Cu₄Ag₂Ni (R3m, rhombohedral), (112̄0) slab, d_slab = 6.6 Å / DFT-PBEsol / near-Fermi-level density of states (DOS, window half-width ≈ 0.2 eV) 0.495 states/eV per atom / electron spin polarization in an energy window around E_F -22.49 % / max. atomic spin moment m_s 0.439 μB
ZnSrSbF (P4/nmm, tetragonal), neutral Sb vacancy defect (VSb), 32-atom simulation cell / DFT (r2SCAN) / average outward displacement of the defect's nearest neighbors -0.323 angstrom / largest displacement of a host atom 0.323 angstrom
Al₄CdSbP₃Se (Pm, monoclinic) / EV93 / average electron effective mass 0.42 m_e
ordered Mg₀.₅Zn₀.₅S (I4̄2d, tetragonal), (110) slab, d_slab = 9.8 Å / HISS / conduction band minimum below the vacuum level 2.8 eV
Ca4Al6O13 (I-43m), As substituting for O (3-fold site), 1 in 26 / evGW0@r2SCAN / calculated maximum bandgap in the neighbourhood of the Fermi energy 3.730 eV / calculated energy gap between occupied and unoccupied states 3.730 eV
Ag₂Mg₅Ca (Immm, orthorhombic), (100) slab, d_slab = 9.0 Å / r2SCAN+SOC / near-Fermi-level density of states (DOS, window half-width ≈ 0.2 eV) 0.605 states/eV per atom
cubic SnNb₃, substitutional Li impurity at the Nb site (LiNb), substitution level 1/24 / hybrid DFT (HSE06) / near-Fermi-level density of states (DOS, window half-width ≈ 0.4 eV) 0.734 states/eV per atom
CuMgP (P6₃/mmc, hexagonal), substitutional Ga impurity at the Mg site (GaMg), substitution level 1/24 / hybrid DFT (HSE06) / near-Fermi-level density of states (DOS, window half-width ≈ 0.4 eV) 0.068 states/eV per atom
Ag₄Pd₂Ba (I4/mmm, tetragonal), neutral Ba vacancy defect (VBa), relative to the pure elements, supercell of 28 atoms / PET-MAD-S 1.6 (machine-learned potential) / energy of formation 2.3 eV
Cu, Mo at a substitutional site (MoCu), substitution level 1/27 / DFT (r2SCAN) / near-Fermi-level density of states (DOS, window half-width ≈ 0.4 eV) 0.393 states/eV per atom / electron spin polarization in an energy window around E_F 1.11 %
ordered MgHfSb₀.₅As₀.₅ (Cmcm, orthorhombic) / PET-OMat-S (machine-learned potential) / S-wave velocity of the polycrystalline material 2.041 km s⁻¹ / Debye temperature Θ_D from the average sound velocity 242.6 K
MgSiO₃ post-perovskite, substitutional Ni impurity at the Mg site (NiMg), substitution level 1/10 / SCAN+rVV10 / net spin magnetic moment per cell 2 μB / max. atomic spin moment m_s 1.644 μB
La2Pd2Cu (C2/m), Zn substituting for Cu, 1 in 6 / DFT-PBEsol / substitution energy E_sub -0.5 eV
Ga₅InP₆ (Pm, monoclinic) / DFT (r2SCAN) / calculated maximum bandgap in the neighbourhood of the Fermi energy 1.742 eV / calculated energy gap between occupied and unoccupied states 1.742 eV
GaInYN₃ (P2₁, monoclinic) / DFT-PBEsol / volume 15 Å3/atom
Ni₂PdPtFe₆ (P4mm, tetragonal) / DFT-PBEsol / net magnetization 1.8 Bohr magnetons per atom
AlTi₂C MAX phase, substitutional S impurity at the C site (SC), substitution level 1/8 / MS0 / near-Fermi-level density of states (DOS, window half-width ≈ 0.4 eV) 0.410 states/eV per atom
BiSb5Se6Te3 (P1), neutral Se vacancy (site 4 of 6), 30-atom cell / r2SCAN+D3(BJ) / average outward displacement of the defect's nearest neighbors -0.045 angstrom / largest displacement of a host atom 0.284 angstrom
ordered InP₀.₆As₀.₂Sb₀.₂ (Cm, monoclinic), neutral P vacancy defect (VP) (site 2 of 3), relative to the pure elements, supercell of 30 atoms / SCAN+rVV10 (remark: doubtful: it includes the strain energy of another functional's geometry) / energy of formation 2.5 eV
SnNi₂Sb (P6̄m2, hexagonal), (112̄0) slab, d_slab = 5.9 Å / DFT (r2SCAN) / work function 4.5 eV
Fe₂HfSr₃O₉ (P3̄m1, trigonal), neutral Fe vacancy defect (VFe), relative to the pure elements, supercell of 45 atoms / r2SCAN+rVV10 (remark: doubtful: it includes the strain energy of another functional's geometry) / energy of formation 7.4 eV
HfCo2Al (Fm-3m), neutral Co vacancy, 32-atom cell, from the pure elements / DFT (r2SCAN) (remark: doubtful) / energy of formation 1.2 eV
CrMgO₃ (R3̄, rhombohedral), substitutional Sc impurity at the Cr site (ScCr), substitution level 1/8 / DFT (r2SCAN) / substitution energy E_sub -3.0 eV
WLa₂O₆ (Pmn2₁, orthorhombic), (010) slab, d_slab = 8.8 Å / BLYP / ionisation energy 6.2 eV
In₉Mg₂Sr (P4/mmm, tetragonal), neutral In vacancy defect (VIn) (site 1 of 4), relative to the pure elements, supercell of 24 atoms / SevenNet-l3i5 (machine-learned potential) (remark: doubtful: it relaxed to a cell whose proportions differ from the given one's by over 8%) / energy of formation 0.4 eV
IrNb₈ (Fmmm, orthorhombic) / DFT-PBEsol / Debye temperature Θ_D from the average sound velocity 343.1 K
LaMg₄Ca₃ (P4/mmm, tetragonal) / DFT-PBEsol / near-Fermi-level density of states (DOS, window half-width ≈ 0.4 eV) 0.943 states/eV per atom
ordered Sn₀.₅Ge₀.₅ (P4̄m2, tetragonal), substitutional Sb impurity at the Ge site (SbGe) (next to 2 Ge and 2 Sn), substitution level 1/16 / MACE-MPA-0 (machine-learned potential) / substitution energy E_sub 0.1 eV
Tl2CdMnF6 (Fm-3m) / DFT-PBEsol / max. atomic spin moment m_s 4.483 μB
GaCu₄Ca₂Si₃ (P4̄m2, tetragonal), neutral Ca vacancy defect (VCa), 30-atom simulation cell / DFT (r2SCAN) / average outward displacement of the defect's nearest neighbors -0.018 angstrom / largest displacement of a host atom 0.041 angstrom
AlCuCoTa (F4̄3m, cubic) / DFT (r2SCAN) / volume 13 Å3/atom
Ta₃As (P1, triclinic), neutral As vacancy defect (VAs), 32-atom simulation cell / DFT (r2SCAN) / average outward displacement of the defect's nearest neighbors -0.117 angstrom / largest displacement of a host atom 0.293 angstrom